Calculated properties

1. tetragonal Mg2SeS (space group P-4m2, tetragonal): DFT (PBEsol) volume per atom 24.3 A^3/atom
2. rhombohedral WSiC2 (space group R3m, rhombohedral): DFT (PBEsol) mean density of states in a window of roughly ±0.2 eV centred on E_F 0.403 states/eV per atom, average Fermi velocity 3.383 10⁵ m/s